{"compound": "TiVAs", "space_group": "P4/nmm, no. 129", "system": "(100) facet, 8.9 Å film", "method": "SOGGA", "DOS within ~0.2 eV of EF [states/eV per atom]": 0.905}
{"compound": "PtPd₂Te₆", "space_group": "R3̄, no. 148", "system": "(101̄1) facet, 11.3 Å film", "method": "LDA", "DOS within ~0.2 eV of EF [states/eV per atom]": 0.443}
{"compound": "PdAg₃", "space_group": "Pmmn, no. 59", "system": "(100) facet, 9.3 Å film", "method": "TASK", "DOS within ~0.2 eV of EF [states/eV per atom]": 0.273}
{"compound": "Ti₄CSb₂", "space_group": "I4/mmm, no. 139", "system": "(001) facet, 7.0 Å film", "method": "GGA-PBEsol", "DOS within ~0.2 eV of EF [states/eV per atom]": 1.057}
{"compound": "Cr4AuGaC2", "space_group": "P-6m2", "method": "GGA-PBEsol", "DOS within ~0.2 eV of EF [states/eV per atom]": 1.040, "Voigt–Reuss–Hill shear modulus [GPa]": 94.78, "modulus of elasticity (Hill average) [GPa]": 247.4, "elastic tensor component C11 [GPa]": 350.6, "elastic tensor component C12 [GPa]": 120.0, "elastic tensor component C13 [GPa]": 154.0}
{"compound": "FeZn", "space_group": "P4/mmm", "system": "(110) surface, 10.7 Å film", "method": "GGA-PBEsol", "DOS within ~0.2 eV of EF [states/eV per atom]": 0.542, "electron spin polarization in an energy window around EF [%]": -17.55, "largest single-site spin moment (m_max) [μ_B]": 2.466}
{"compound": "BaAu₅", "space_group": "P6/mmm, no. 191", "system": "(101̄0) facet, 8.0 Å film", "method": "r²SCAN", "DOS within ~0.2 eV of EF [states/eV per atom]": 0.608}
{"compound": "FeCoPt", "space_group": "P-6m2", "method": "r²SCAN", "DOS within ~0.2 eV of EF [states/eV per atom]": 0.462, "average band velocity magnitude at EF [10⁵ m/s]": 4.860, "electron spin polarization in an energy window around EF [%]": -46.75, "largest single-site spin moment (m_max) [μ_B]": 3.018}
{"compound": "CaAuZn₃", "system": "(100) thin film, about 8 Å thick, with Ag for the outermost Au", "method": "GGA-PBEsol", "DOS within ~0.2 eV of EF [states/eV per atom]": 0.455}
{"compound": "Ag₄Al₃", "space_group": "Immm, no. 71", "system": "(100) facet, 4.6 Å film", "method": "r²SCAN", "remark": "doubtful", "DOS within ~0.2 eV of EF [states/eV per atom]": 0.456}
{"compound": "Zr3IrRh2Zn3", "space_group": "P-62m", "system": "(10-10) surface, 18.8 Å film", "method": "optB88-vdW", "DOS within ~0.2 eV of EF [states/eV per atom]": 0.745}
{"compound": "Sr₂ZnGa₂", "space_group": "C2/m, no. 12", "system": "(010) facet, 9.4 Å film", "method": "HSE12", "DOS within ~0.2 eV of EF [states/eV per atom]": 0.366}
{"compound": "SrMg₂Ag₄", "system": "(100) thin film, about 11 Å thick (on the ordered crystal's own axes)", "method": "vdW-DF2", "remark": "doubtful", "DOS within ~0.2 eV of EF [states/eV per atom]": 0.418}
{"compound": "RhAuSn₂", "space_group": "P3̄m1, no. 164", "method": "r²SCAN+rVV10", "DOS within ~0.2 eV of EF [states/eV per atom]": 0.413, "average band velocity magnitude at EF [10⁵ m/s]": 8.707}
{"compound": "TaNbIn", "space_group": "I4mm, no. 107", "method": "GGA-PBEsol", "DOS within ~0.2 eV of EF [states/eV per atom]": 0.752, "average band velocity magnitude at EF [10⁵ m/s]": 3.644, "Voigt–Reuss–Hill shear modulus [GPa]": 75.56, "modulus of elasticity (Hill average) [GPa]": 194.4, "elastic tensor component C11 [GPa]": 221.4, "elastic tensor component C12 [GPa]": 156.0}
{"compound": "cobalt digermanide", "space_group": "C2/m, no. 12", "system": "(100) facet, 14.4 Å film", "method": "SOGGA", "DOS within ~0.2 eV of EF [states/eV per atom]": 0.499}
{"compound": "Mg₃TiNi₄", "space_group": "P4/mmm, no. 123", "method": "r²SCAN", "DOS within ~0.2 eV of EF [states/eV per atom]": 0.641}
{"compound": "TaWSi₄", "space_group": "P4/mmm, no. 123", "system": "(110) facet, 11.4 Å film", "method": "SOGGA", "DOS within ~0.2 eV of EF [states/eV per atom]": 0.553}
{"compound": "CaSc4Ni5", "space_group": "P4/mmm", "system": "(110) surface, 4.5 Å film", "method": "GGA-PBEsol", "DOS within ~0.2 eV of EF [states/eV per atom]": 0.799}
{"compound": "Rh₃Ni₄", "space_group": "I4/mmm, no. 139", "system": "(101) facet, 7.8 Å film", "method": "r²SCAN", "DOS within ~0.2 eV of EF [states/eV per atom]": 1.018, "electron spin polarization in an energy window around EF [%]": -49.82, "largest single-site spin moment (m_max) [μ_B]": 1.087}
{"compound": "VMo₆", "space_group": "R3̄m, no. 166", "system": "(101̄1) facet, 11.2 Å film", "method": "r²SCAN+rVV10", "DOS within ~0.2 eV of EF [states/eV per atom]": 0.616}
{"compound": "LaRu", "space_group": "P6₃/mmc, no. 194", "system": "(112̄0) facet, 4.9 Å film", "method": "HISS", "DOS within ~0.2 eV of EF [states/eV per atom]": 0.618}
{"compound": "Mo₂RhNi", "space_group": "Pmmm, no. 47", "system": "(110) facet, 8.8 Å film", "method": "vdW-DF-cx", "DOS within ~0.2 eV of EF [states/eV per atom]": 1.005}
{"compound": "V₂W₅", "system": "(001) thin film, about 14 Å thick ({310} on the underlying cubic axes)", "method": "r²SCAN", "DOS within ~0.2 eV of EF [states/eV per atom]": 0.615}
{"compound": "AuIn₈Bi₂", "system": "(100) thin film, about 8 Å thick (on the ordered crystal's own axes), with Ga for the outermost In", "method": "v2-sregTM", "DOS within ~0.2 eV of EF [states/eV per atom]": 0.516}
{"compound": "TiV2Ir", "space_group": "F-43m", "system": "(110) surface, 6.4 Å film", "method": "r²SCAN", "DOS within ~0.2 eV of EF [states/eV per atom]": 1.189}
{"compound": "CaIrB", "space_group": "C2/m, no. 12", "system": "(100) facet, 10.4 Å film", "method": "r²SCAN", "DOS within ~0.2 eV of EF [states/eV per atom]": 0.302}
{"compound": "1T-cobalt diselenide", "system": "2D form, 1 layer", "method": "TM", "DOS within ~0.2 eV of EF [states/eV per atom]": 0.733}
{"compound": "LaHfGe₃", "space_group": "P6₃/mmc, no. 194", "system": "(112̄0) facet, 6.4 Å film", "method": "GGA-PBEsol", "DOS within ~0.2 eV of EF [states/eV per atom]": 0.547}
{"compound": "NiCu₈Ga₆", "space_group": "R3̄, no. 148", "system": "(0001) facet, 9.9 Å film", "method": "HSE06", "DOS within ~0.2 eV of EF [states/eV per atom]": 0.256}
{"compound": "SnAsSe₃", "space_group": "P6₃mc, no. 186", "system": "2D form, 1 layer", "method": "MS-PBEl", "DOS within ~0.2 eV of EF [states/eV per atom]": 0.507}
{"compound": "Sc₅PtNi₄", "space_group": "P4/mmm, no. 123", "system": "(110) facet, 8.9 Å film", "method": "GGA-PBEsol", "remark": "doubtful", "DOS within ~0.2 eV of EF [states/eV per atom]": 0.683}